Computed values

Bi3Te2S2 (space group C2/m) | r²SCAN+rVV10 | cell volume per atom: 32.1 A^3/atom
Sr16Ni15FeO48 (space group Cm) | r²SCAN+U | cell volume per atom: 12.1 A^3/atom